Crystal; Space group; System; Functional; Remark; Result
CdAs2; I4122; -1.5% biaxial strain in the (110) plane; GGA-PBEsol; -; lowest optical phonon frequency at Γ (imaginary shown as negative) 46.48 cm^-1
CsCl-type TiRu; -; -; GGA-PBEsol; -; bulk modulus B_0 235 GPa
CsRb₃Ca₄As₂Sb₂; No. 107; -; DFT-LDA; -; mean atomic volume 36 Å³ per atom
Ge₃As₄; No. 227; -; r2SCAN+SOC; -; mean atomic volume 22 Å³ per atom
γ''-NbNi₃; -; -; PBEsol+DMFT; -; "largest local d moment surviving at long times in the paramagnet 0.068 Bohr magnetons; instantaneous d-shell moment (maximum over sites) 1.745 Bohr magnetons; quasiparticle mass renormalisation 1.260"
Sc₂Ga; No. 139; -; GGA-PBEsol; -; E_form -0.4 eV/atom
In₄P₃Sb; No. 38; -; GFN1-xTB (tight binding); -; lowest optical phonon frequency at Γ (imaginary shown as negative) -31.71 cm^-1
Zr3NbPd2; P4/mmm; -; GGA-PBEsol; without LO-TO splitting; maximum zone-center phonon frequency (no LO-TO splitting) 213 cm^-1
CaYGe₂; No. 38; -; TPSS; -; E_form -0.8 eV/atom
LuAgOSe; No. 129; -; GGA-PBEsol; -; calculated direct gap E_g,dir 0.871 eV
ZrSn₂SiO₈; No. 35; -; PET-OMAD-S (machine-learned potential); -; bulk modulus B_0 210 GPa
Li5CuO4; C2/m; -; r²SCAN; -; mean atomic volume 9 Å³ per atom